Calculated properties

1. HgGaSe$_2$ [I-42m]: DFT (LDA) (remark: doubtful: it includes the strain energy of another functional's geometry) formation energy -0.26 eV atom⁻¹
2. TaInS$_2$ [P6$_3$/mmc]: PET-OMat-S (machine-learned potential) formation energy -0.88 eV atom⁻¹
3. LiAlTaP$_3$ [Ama2]: DFT (r2SCAN) (remark: doubtful: it relaxed to a cell whose proportions differ from the given one's by over 8%) formation energy -0.43 eV atom⁻¹
4. ordered Mg$_{0.5}$Zn$_{0.5}$B$_2$C$_2$ [P2/m]: DFT-PBE formation energy -0.02 eV atom⁻¹